BEEF-vdW, on RPBE's structures run on rhombohedral bismuth arsenide (space group R3), (0001) surface finished: H2O adsorption energy (BEEF-vdW) = -0.13 eV